formula, case, functional, remark, H/D KIE for the reverse step at 125 °C, H/D KIE for the reverse step at 400 °C
Ge dangling bond with three Ge back-bonds in the near-interface region of Ge(001) covered by GeO₂, "0.9 Å into the Ge from interface 1, total charge 0, reaction: Ge-H + H2O → Ge-OH + H2", r2SCAN + harmonic transition-state theory, one path at one site in one model; the products have a lower arrangement; only H's modes are counted; no tunnelling; not checked against measurements, 2.4, 2.1